[r2SCAN meta-GGA] Ga3Al5O12 (space group R3): modulus of rigidity = 139 GPa, Young's modulus = 351 GPa
[HSE06 hybrid DFT] CdBeS2 (space group Pna21): theoretical electronic band gap = 3.6 eV
[a learned potential, on slabs that it relaxed and DFT didn't] CaNb4O11 (space group P6322): Wulff-averaged surface energy from slabs optimized by a machine learning interatomic potential without DFT relaxation = 1.03 J m-2, area fraction of the dominant facet family in the Wulff shape (MLIP-relaxed slabs, no DFT relaxation) = 46 %, Wulff shape flatness (MLIP-relaxed slabs, no DFT relaxation) = 1, Wulff shape elongation (MLIP-relaxed slabs, no DFT relaxation) = 1.5, equilibrium morphology sphericity (slabs optimised by ML potential, not by DFT) = 0.93
[r2SCAN meta-GGA] NaAc3CdO6 (space group R-3c): bulk modulus = 103 GPa
[r2SCAN meta-GGA] Ge2TeSe (space group R3m): theoretical electronic band gap = 0.6 eV
[HSE06 hybrid DFT] Sr7Bi2Sn23O32 (space group P1) (remark: with spin-orbit coupling): decomposition energy (negative if stable) = 132 meV per atom
[r2SCAN+rVV10] Mo4TcAs4 (space group I4/m): modulus of rigidity = 83 GPa, Young's modulus = 214 GPa
[r2SCAN meta-GGA] A15 Ta3Au (space group Pm-3n): crystallographic density D_x = 17.37 g/cm^3, decomposition energy (negative if stable) = 54 meV per atom, cohesive energy E_c = 6.88 eV/atom, Fermi-level density of states = 1.47 per eV per atom